Calculated properties

| compound | system | theory | remark | molecular adsorption energy (negative if bound) [eV] |
|---|---|---|---|---|
| methylated amorphous SiO2 (a model of SiOCH), with 2.8 Si-CH3 and 1.4 OH per nm² | 3-hexyne adsorbed, 1.45 nm² cell | HSE06-D3(BJ)//r2SCAN+rVV10 | not checked against measurements; one patch of a glass that a learned potential made; the slab may have a lower form | -0.85 |